DD-r2SCAN predicts that the oxygen–tungsten complex (O(i)–W(Hf)) in ordered Hf0.5Zr0.5O2 (Pc) (ordered alloy, lowest-energy configuration for each charge state) (remark: not checked against measurements) has a (0/-) defect level above the top of the valence band of 3.71 eV, a linear pressure coefficient of ε(0/-1) − E_VBM of 0 meV/GPa and a pressure dependence of the (0/-1) level depth below E_C, d(E_C − E_T)/dP of 13 meV/GPa.